Calculated properties

We ran r2SCAN meta-GGA on perovskite rubidium trifluoromanganate in Pm-3m, no. 221 ((001)-plane biaxial strain: +2.4%) (remark: doubtful) and found that its E(ε) − E(0) is 6.171 meV atom⁻¹.
We ran PET-OMat-S (machine-learned potential) on an ultrathin sheet of Ge2TeSe (-1% uniaxial strain along the shortest lattice vector) and found that its E(ε) − E(0) is 0.268 meV atom⁻¹ and its uniaxial stress (tension positive) is -0.217 N/m.
When CaMg4Y in P-6m2, no. 187 (+1.6% biaxial (0001) strain at constant perpendicular cell length) is calculated with DFT (PBE) (remark: doubtful: it includes the strain energy of another functional's geometry), the E(ε) − E(0) is -1.331 meV atom⁻¹.
When W3GeSi5 in Imm2, no. 44 ((001)-plane biaxial strain: +0.8%) is calculated with PET-MAD-S 1.6 (machine-learned potential), the E(ε) − E(0) is 2.311 meV atom⁻¹ and the direction-averaged in-plane stress σip (positive for tension) is 3.329 GPa.